First-principles data

| Crystal | Symmetry | Case | Method | Remark | Acceptor level (0/−) above E_v [eV] | Acceptor level (0/−) below E_c [eV] |
|---|---|---|---|---|---|---|
| Mg2AsN3 | Cmc2_1, #36 | native nitrogen interstitial (N_i) | hybrid DFT (HSE06) | further charges may be stable | 2.10 | 2.00 |